Calculated properties

r²SCAN+rVV10 predicts that Th$_2$AcLaSb$_4$ (space group P2/m) has a ⟨V$_{Bader}$⟩(La) of 25.0 Å³, a ⟨V$_{Bader}$⟩(Ac) of 27.6 Å³, a ⟨V$_{Bader}$⟩(Th) of 25.9 Å³ and a ⟨V$_{Bader}$⟩(Sb) of 42.3 Å³.
r²SCAN+U predicts that Mn(SO4)F (space group P-1) has a ⟨V$_{Bader}$⟩(Mn) of 7.8 Å³, a ⟨V$_{Bader}$⟩(S) of 3.4 Å³, a ⟨V$_{Bader}$⟩(O) of 15.0 Å³ and a ⟨V$_{Bader}$⟩(F) of 14.3 Å³.
DFT (r2SCAN) predicts that SnGa$_3$Ir$_4$Y$_2$ (space group P$\bar{4}$m2) has a ⟨V$_{Bader}$⟩(Y) of 15.5 Å³, a ⟨V$_{Bader}$⟩(Ir) of 24.4 Å³, a ⟨V$_{Bader}$⟩(Ga) of 13.5 Å³ and a ⟨V$_{Bader}$⟩(Sn) of 18.2 Å³.
DFT (r2SCAN) gives Fe$_2$Ca$_2$As$_2$N (space group C2/m) a ⟨V$_{Bader}$⟩(Ca) of 13.4 Å³, a ⟨V$_{Bader}$⟩(Fe) of 12.4 Å³, a ⟨V$_{Bader}$⟩(As) of 28.7 Å³ and a ⟨V$_{Bader}$⟩(N) of 15.3 Å³.
DFT (r2SCAN) predicts that LaNi3CuAl (space group P-6m2) has a ⟨V$_{Bader}$⟩(La) of 20.5 Å³, a ⟨V$_{Bader}$⟩(Ni) of 16.2 Å³, a ⟨V$_{Bader}$⟩(Cu) of 13.1 Å³ and a ⟨V$_{Bader}$⟩(Al) of 8.1 Å³.
r²SCAN+rVV10 predicts that Mg$_3$Te$_2$Se (space group Cc) has a ⟨V$_{Bader}$⟩(Mg) of 7.3 Å³, a ⟨V$_{Bader}$⟩(Te) of 57.3 Å³ and a ⟨V$_{Bader}$⟩(Se) of 47.8 Å³.
DFT (r2SCAN) predicts that Rh$_7$Ru$_2$Ni$_2$ (space group P$\bar{1}$) has a ⟨V$_{Bader}$⟩(Ni) of 10.5 Å³, a ⟨V$_{Bader}$⟩(Ru) of 13.5 Å³ and a ⟨V$_{Bader}$⟩(Rh) of 13.9 Å³.
DFT (r2SCAN) gives AlAu$_6$Mg$_8$ (space group R$\bar{3}$) a ⟨V$_{Bader}$⟩(Mg) of 6.8 Å³, a ⟨V$_{Bader}$⟩(Au) of 38.3 Å³ and a ⟨V$_{Bader}$⟩(Al) of 9.5 Å³.